Calculated properties

| Formula | Space group | Case | Method | Remark | Result |
|---|---|---|---|---|---|
| ZnMoO4 (zinc molybdate) | P2/c, #13 | Sn(Mo) center, 1-in-4 replacement | TM | - | net spin moment of the cell 2 μB; largest spin moment on one atom 0.615 μB |
| hexagonal InNi3 | - | Pb(In) center, 1-in-6 replacement | MVS | doubtful | net spin moment of the cell 0.186 μB |
| CsCO3 | R-3c | neutral O vacancy, 40-atom cell | LDA | doubtful: the moment doesn't fit the electron count, so bands are partly filled on this k-mesh | net spin moment of the cell 5.383 μB; largest spin moment on one atom 0.339 μB |
| Zn3V2O8 | Cmce | Ag substituting for Zn (site 2 of 2), 1 in 6 | r2SCAN | - | net spin moment of the cell 1 μB; largest spin moment on one atom 0.474 μB |
| Pt14MnNb | P4/mmm, #123 | Va(Pt)⁰ center (site 3 of 5), 32 atoms/cell | HISS | doubtful | net spin moment of the cell 18.82 μB |
| Ac2MgO4 | I4/mmm, #139 | Va(Mg)⁰ center, 35 atoms/cell | MS2 | - | net spin moment of the cell 1.996 μB; largest spin moment on one atom 0.286 μB |
| ordered In0.25Al0.75N | Amm2, #38 | Va(Al)⁰ center (site 1 of 2), 32 atoms/cell | PBEsol | - | net spin moment of the cell 1 μB; largest spin moment on one atom 0.441 μB |
| Be3ZnSe4 | P-43m | Ag substituting for Zn, 1 in 8 | r²SCAN+D3(BJ) | - | net spin moment of the cell 0.992 μB; largest spin moment on one atom 0.135 μB |